DFT results

Si-Si bond oxidation of Si(OH)₃-Si(GeH₃)₃ (SiGe cluster model) by peracetic acid in aqueous solution, 3 extra explicit H2O, [etchant] = 1 M, multistep oxidation pathway | ωB97M-V/SMD//B3LYP-D4 (remark: this method missed its lab check) | electronic energy of the reactant complex relative to the isolated reactants: -57.5 kJ mol⁻¹ | electronic energy of TS1 (Si–O bond formation and H transfer) relative to the separated reactants: 7.0 kJ mol⁻¹ | electronic energy of INT1 (adduct) relative to the isolated reactants: -12.4 kJ mol⁻¹ | E_el(TS2, H transfer) − E_el(separated reactants): -11.7 kJ mol⁻¹ | ΔE_el(separated reactants → adduct IM2): -28.0 kJ mol⁻¹ | electronic energy of the third transition state relative to the separated reactants (Si-O forms, Si-Si breaks, O-O breaks and H transfer): 0.4 kJ/mol
the aqueous oxidation of the Si-B bond of SiH2(OH)-BH3⁻ (a cluster model of boron-doped silicon) by H2O2 with HCl, 3 further explicit waters, etchant at 1 mol/L, its parts already together, one-step oxidation | ωB97M-V/SMD//B3LYP-D4 (remark: this method missed its lab check) | electronic energy of the reactant complex relative to the isolated reactants: -50.8 kJ mol⁻¹ | electronic energy of the transition state relative to the separated reactants (Si-O forms, B-O forms, Si-B breaks, O-O breaks and H transfer): 58.7 kJ/mol | E_elec(PC) rel. to isolated reactants: -566.9 kJ mol⁻¹
attack of aqueous OH⁻, accompanied by N(CH₃)₄⁺, that breaks the Ge–Ge bond of the Ge cluster model GeH(OH)₂-GeH₃, 1 M pre-complexed etchant, +3 explicit H2O, associative route | ωB97M-V/SMD//B3LYP-D4 (remark: this method missed its lab check) | electronic energy of the reactant complex relative to the isolated reactants: -59.6 kJ mol⁻¹ | TS1 electronic energy relative to infinitely separated reactants (Ge-O bond forming, 2 H transfers): -29.0 kJ mol⁻¹ | electronic energy of INT1 (adduct) relative to the isolated reactants: -57.7 kJ mol⁻¹ | E_el(TS2, Ge–Ge breaking) − E_el(separated reactants): -15.4 kJ mol⁻¹ | relative electronic energy of the second intermediate (bond cleaved, new group at the center, separated reactants set to zero): -27.6 kJ mol⁻¹ | electronic energy of TS3 (H transfer) relative to the separated reactants: 11.1 kJ mol⁻¹
the aqueous oxidation of the Si-Si bond of SiF3-SiH3 (a cluster model of silicon) by H2O2 with NH3, 3 further explicit waters, etchant at 1 mol/L, its parts already together, multistep oxidation | ωB97M-V/SMD//B3LYP-D4 (remark: this method missed its lab check) | electronic energy of the reactant complex relative to the isolated reactants: -24.3 kJ mol⁻¹ | TS1 electronic energy relative to the free reactants (Si-O bond forms): -24.7 kJ mol⁻¹ | electronic energy of INT1 (adduct) relative to the isolated reactants: -35.8 kJ mol⁻¹ | E_el(TS2, H transfer) − E_el(separated reactants): -19.3 kJ mol⁻¹ | ΔE_el(separated reactants → adduct IM2): -90.7 kJ mol⁻¹ | electronic energy of the third transition state relative to the separated reactants (Si-O forms, Si-Si breaks, O-O breaks and H transfer): -48.7 kJ/mol
wet-etch step in which HF and H₃O⁺ in water jointly break the Si-Ge bond of the SiGe cluster model SiH₂(OH)-GeH₃, 1 M pre-complexed etchant, +3 explicit H2O, associative route | ωB97M-V/SMD//B3LYP-D4 (remark: this method missed its lab check) | electronic energy of the reactant complex relative to the isolated reactants: -36.6 kJ mol⁻¹ | electronic energy of TS1 (Si–F bond formation and H transfer) relative to the separated reactants: -0.1 kJ mol⁻¹ | electronic energy of INT (adduct) relative to infinitely separated reactants: -6.3 kJ mol⁻¹ | electronic energy of the second transition state (Si–Ge bond breaking with 2 hydrogen transfers) with respect to the isolated reactants: 26.7 kJ mol⁻¹ | E_elec(PC) rel. to isolated reactants: -141.8 kJ mol⁻¹
aqueous acid attack by H₃O⁺ on cluster-modeled WO₃ (WO₂(OH)-OWO₂OH) with hydrolytic W-O bond rupture, no additional explicit waters, 1 M etchant, hydrolysis path | ωB97M-V/SMD//B3LYP-D4 (remark: this method missed its lab check; includes the metal's uptake of water; the metal may hold too few waters; with so few waters the separated reactants lie too high, so the etchant seems too reactive; forms with a further bridge, which can be much lower, were left out) | electronic energy of the reactant complex relative to the isolated reactants: -50.7 kJ mol⁻¹ | ΔE‡ for W–O cleavage relative to separated reactants: -16.8 kJ mol⁻¹ | E_elec(PC) rel. to isolated reactants: -17.4 kJ mol⁻¹
oxidative attack of aqueous ClO⁻ on the Ge–Si bond of the GeH(SiH₃)(OH)–SiH₃ cluster model of SiGe, 3 extra explicit H2O, [etchant] = 1 M, multistep oxidation pathway | ωB97M-V/SMD//B3LYP-D4 (remark: this method missed its lab check) | electronic energy of the reactant complex relative to the isolated reactants: -42.7 kJ mol⁻¹ | TS1 electronic energy relative to the free reactants (Si-O bond forms): -38.8 kJ mol⁻¹ | ΔE_INT with the bond unbroken vs. separated reactants: -42.5 kJ mol⁻¹ | electronic energy of the second transition state relative to the separated reactants (Ge-O forms, Ge-Si breaks and O-Cl breaks): -28.6 kJ/mol | E_elec(PC) rel. to isolated reactants: -489.6 kJ mol⁻¹
aqueous-phase Si–H hydrolysis by H2O in the Si(SiH₃)₃-H cluster model of Si, +4 explicit H2O, pure H2O, associative | ωB97M-V/SMD//B3LYP-D4 (remark: this method missed its lab check) | electronic energy of the reactant complex relative to the isolated reactants: -22.8 kJ mol⁻¹ | TS1 electronic energy relative to infinitely separated reactants (Si-O bond forming, 2 H transfers): 72.1 kJ mol⁻¹ | electronic energy of INT (adduct) relative to infinitely separated reactants: 65.1 kJ mol⁻¹ | electronic energy of the second transition state relative to the separated reactants (Si-H breaks and 2 H transfers): 84.5 kJ/mol | E_elec(PC) rel. to isolated reactants: -42.2 kJ mol⁻¹
solution-phase oxidation by HO₂⁻ of the Si–Si linkage in SiF₃–SiH₂SiH₃ (a cluster mimicking silicon, with water as solvent), 3 extra explicit H2O, [etchant] = 1 M, multistep oxidation pathway | ωB97M-V/SMD//B3LYP-D4 (remark: this method missed its lab check) | electronic energy of the reactant complex relative to the isolated reactants: -35.4 kJ mol⁻¹ | electronic energy of INT1 (adduct) relative to the isolated reactants: -138.8 kJ mol⁻¹ | electronic energy of the second transition state relative to the separated reactants (Si-O forms and 3 H transfers): -66.3 kJ/mol | ΔE_el(separated reactants → adduct IM2): -109.3 kJ mol⁻¹ | relative electronic energy of TS3 (Si-O scission, separated reactants set to zero): -103.2 kJ mol⁻¹ | E_el(INT3, adduct) − E_el(separated reactants): -125.3 kJ mol⁻¹
Ge–Si bond scission in aqueous Ge(SiH₃)₂(OH)-SiH₃, a molecular model of SiGe, by H2O with the aid of NH₃, 3 additional explicit water molecules, 1 M etchant, associative mechanism | ωB97M-V/SMD//B3LYP-D4 (remark: this method missed its lab check) | electronic energy of the reactant complex relative to the isolated reactants: -38.3 kJ mol⁻¹ | electronic energy of TS1 (Ge–O bond formation and H transfer) relative to the separated reactants: -9.2 kJ mol⁻¹ | electronic energy of INT1 (adduct) relative to the isolated reactants: -10.5 kJ mol⁻¹ | relative electronic energy of the second intermediate (bond cleaved, new group at the center, separated reactants set to zero): 54.7 kJ mol⁻¹ | electronic energy of TS3 (H transfer) relative to the separated reactants: 73.9 kJ mol⁻¹ | E_elec(PC) rel. to isolated reactants: -43.8 kJ mol⁻¹
aqueous cleavage of the Sn-O bond of Sn(OH)₃-OGa(OH)₂(H₂O) (a cluster model of an oxide of In, Ga, Zn or Sn, such as IGZO or ITO) by H₃PO₄, 3 additional explicit waters, etchant concentration 1 mol/L, via initial coordination of the entering group to the metal | ωB97M-V/SMD//B3LYP-D4 (remark: this method missed its lab check; includes the metal's uptake of water; the metal may hold too few waters; forms with a further bridge, which can be much lower, were left out) | electronic energy of the reactant complex relative to the isolated reactants: -170.1 kJ mol⁻¹ | reaction intermediate electronic energy (bond not yet cleaved, incoming non-water group coordinated to the metal, zero at infinitely separated reactants): -197.7 kJ mol⁻¹ | electronic energy of the second transition state (Sn–O bond breaking with 2 hydrogen transfers) with respect to the isolated reactants: -135.3 kJ mol⁻¹ | E_elec(PC) rel. to isolated reactants: -165.5 kJ mol⁻¹
OH⁻-mediated aqueous cleavage, with N(CH₃)₄⁺, of the Si-Si bond of Si(OH)F-Si on a cage edge, in a ten-atom silicon cluster model capped with H mimicking a (100) face, 1 M pre-complexed etchant, +3 explicit H2O, associative route | ωB97M-V/SMD//B3LYP-D4 (remark: this method missed its lab check) | electronic energy of the reactant complex relative to the isolated reactants: -107.5 kJ mol⁻¹ | TS1 electronic energy relative to infinitely separated reactants (Si-O bond forming, 2 H transfers): -47.4 kJ mol⁻¹ | electronic energy of INT1 (adduct) relative to the isolated reactants: -111.8 kJ mol⁻¹ | E_el(TS2, Si–Si breaking) − E_el(separated reactants): -109.8 kJ mol⁻¹ | relative electronic energy of the second intermediate (bond cleaved, new group at the center, separated reactants set to zero): -124.3 kJ mol⁻¹ | electronic energy of TS3 (H transfer) relative to the separated reactants: -102.0 kJ mol⁻¹